[DFT-r2SCAN] rhombohedral Ir3Pb4 in R-3m, No. 166: mass per unit volume = 14.74 g/cm^3, mean nearest-neighbor separation = 2.760 Å, unit cell dimension a = 4.314 Å, lattice constant c = 29.47 Å, average distance from the Pb site to its first coordination shell = 2.934 Å